Simulation summary

Formula  System  Method  Remark  log10 of the forward rate constant in site⁻¹ s⁻¹ at 200 °C and unit coverages  log10 of the forward rate constant in site⁻¹ s⁻¹ at 300 °C and unit coverages  log10 of the forward rate constant in site⁻¹ s⁻¹ at 400 °C and unit coverages  lg(k_rev/s⁻¹) at 300 °C, site-normalised, unit coverages
reaction Ru(cymene)* + O* → Ru* + cyclo[C(CH(CH3)2)CHCHC(CH3)(O)CHCH]* on Ru(10-15)  cymene: p-cymene  harmonic transition-state theory on r2SCAN+rVV10//rev-vdW-DF2  the same calculation in rev-vdW-DF2 missed its lab check on barriers; only an estimate, as no saddle converged  -21.8  -15.8  -11.6  -0.7
surface reaction CH3C(CH2)CH2(ads) + O(ads) → CH3C(CH)CH2(ads) + OH(ads) on Mo(321)  -  harmonic transition-state theory on r2SCAN+rVV10//rev-vdW-DF2  the same calculation in rev-vdW-DF2 missed its lab check on barriers  -0.8  1.5  3.1  5.7